Simulation summary

HSE06 hybrid DFT run on chalcopyrite magnesium silicon phosphide, -4.5% [110] uniaxial strain, lateral dimensions fixed finished: mean distance to the nearest neighbour = 2.281 Å, shortest distance from Si to its first shell of neighbours = 2.215 Å, longest distance from Si to its first shell of neighbours = 2.226 Å
DFT (PBEsol) run on FePtNi14 [Amm2], -2.25% biaxial strain in the (100) plane, other dimensions held finished: mean distance to the nearest neighbour = 2.412 Å, shortest distance from Fe to its first shell of neighbours = 2.417 Å, longest distance from Fe to its first shell of neighbours = 2.488 Å